Calculated properties

Calculations on HfAs (space group P6₃/mmc) with r2SCAN+rVV10 yield a magnetic moment of 0.00 μB/atom.

Calculations on LuCuO₂ (space group R3̄m) with r2SCAN+U yield a magnetic moment of 0.00 μB/atom.

Calculations on monoclinic LaTaO₄ with hybrid DFT (HSE06) yield a magnetic moment of 0.00 μB/atom.

Calculations on SrSn₂O₅ (space group Cmce) with DFT (r2SCAN) yield a magnetic moment of 0.00 μB/atom.